1. arsenic triselenide (space group #14), ultrathin sheet, 2-layer-thick film: HSE06 electron affinity 3.77 eV
2. 6R-calcium disilicide, (112̄0)-oriented surface, 7.8 Å slab: PBE+D3 E_vac − EF 3.77 eV
3. lanthanum oxide (space group #12), neutral La vacancy defect (VLa), O-rich chemical potentials, 30 atoms per supercell, biaxial ε∥ = -2.4% in (101̄0): MACE-MPA-0 (machine-learned potential) E_form 1.75 eV
4. Ga₂Al₃As₃Sb₂ (space group #8), Si replacing Al (SiAl) (site 2 of 3), site fraction 1/9: PET-MAD-S 1.6 (machine-learned potential) substitutional energy 1.58 eV
5. Co₂Al₅ (space group #12), Fe replacing Co (FeCo), x_Fe = 12.5%: PW91 DOS near EF (about ±0.4 eV) 0.433 states/eV per atom
6. HgZnS2 (space group P2): r2SCAN cell parameter a 6.881 Å, b lattice parameter 3.920 Å, length of lattice vector c 9.087 Å, β (conventional cell) 91.13 degrees
7. CaAu2Cd (space group Fm-3m): r2SCAN DOS near EF (about ±0.4 eV) 0.352 states/eV per atom
8. wurtzite indium arsenide, (101̄0)-oriented surface, 14.9 Å slab: PBEsol surface energy γ 0.47 J/m2 [lab value: InAs (F-43m): surface energy = 0.43 J/m² (single crystal, (110) face, indentation)]
9. MgZnO₂ (space group #6): PBE cell volume per atom 9.9 Å3/atom
10. β-cristobalite silica (space group #122): PBEsol theoretical Eg 5.83 eV [lab value: SiO2 (quartz, P3121): band gap = 9.0 eV (approximate)]
11. aluminum monoxycarbide (space group #187), (112̄0)-oriented surface, 3.4 Å slab: LDA electron affinity 3.55 eV
12. TiGeSi (space group #22), (110)-oriented surface, 8.4 Å slab: PBEsol surface energy γ 2.14 J/m2